Computed values

Calculations on antiperovskite CuCo3N with r2SCAN yield a differential Raman cross section per unit volume of the strongest line of 0 ×10⁻⁹ per cm per sr and a total Raman scattering efficiency of 0 ×10⁻⁹ per cm per sr.

With r2SCAN, we obtain for copper magnesium oxide (Cu2Mg7O9) (P-1, No. 2) (T/K = 600) a force from third-order IFCs as % of that from second-order IFCs at classical thermal displacements of 20 and a four-phonon percentage of the total scattering rate of heat-carrying phonons of 13.

With r2SCAN, we obtain for cadmium beryllium oxide (CdBeO2) (I-42d, No. 122) (T/K = 600) a force from third-order IFCs as % of that from second-order IFCs at classical thermal displacements of 23, a four-phonon percentage of the total scattering rate of heat-carrying phonons of 11 and a coherences' conductivity κC as a percentage of total lattice thermal conductivity of 15.

With r2SCAN, we obtain for Ti3C2N (Immm) a relative change in cell parameter a (%) for a relative volume change of 1% of 0.33, a per cent change in b-axis length for a unit-cell volume change of 1 per cent of 0.34 and a percent change in lattice parameter c per 1% change in volume of 0.34.